PET-OMat-S (machine-learned potential) predicts that the barium strontium cobalt oxide BaSrCo4O8 (space group #162) (remark: not the ground state) has an elastic constant C44 of 28.26 GPa and a Poisson's ratio (Hill average) of 0.407.